{"compound": "KLiSc2Te4", "space_group": "R-3m, #166", "method": "r2SCAN+rVV10", "mass per unit volume [g/cm^3]": 4.66, "formation energy with respect to competing phases [meV atom⁻¹]": 11, "E_coh per atom [eV/atom]": 4.05}
{"compound": "Cs2F6GaIn", "space_group": "Fm-3m, #225", "method": "r2SCAN", "mass per unit volume [g/cm^3]": 4.95, "formation energy with respect to competing phases [meV atom⁻¹]": 34, "E_coh per atom [eV/atom]": 3.98}
{"compound": "PdSeS", "space_group": "P21/c", "method": "r2SCAN+rVV10", "mass per unit volume [g/cm^3]": 5.86, "formation energy with respect to competing phases [meV atom⁻¹]": 17, "E_coh per atom [eV/atom]": 3.72}
{"compound": "AlCa2FeO6", "space_group": "P21/c, #14", "method": "r2SCAN+U", "mass per unit volume [g/cm^3]": 4.25, "formation energy with respect to competing phases [meV atom⁻¹]": 41}
{"compound": "MnO6Rb2Te", "space_group": "P-3m1, #164", "method": "r2SCAN+U", "mass per unit volume [g/cm^3]": 4.42, "formation energy with respect to competing phases [meV atom⁻¹]": 46}
{"compound": "Al2O6SrTh", "space_group": "R32, #155", "method": "r2SCAN", "mass per unit volume [g/cm^3]": 7.27, "formation energy with respect to competing phases [meV atom⁻¹]": 55, "E_coh per atom [eV/atom]": 6.72}
{"compound": "As4Si4Ta3W", "space_group": "P4mm, #99", "method": "LDA", "mass per unit volume [g/cm^3]": 10.28, "formation energy with respect to competing phases [meV atom⁻¹]": 49, "density of states at the Fermi level [per eV per atom]": 0.27}
{"compound": "Al2Cs2Ni5O14V2", "space_group": "P-1, #2", "method": "r2SCAN+U+rVV10", "mass per unit volume [g/cm^3]": 4.75}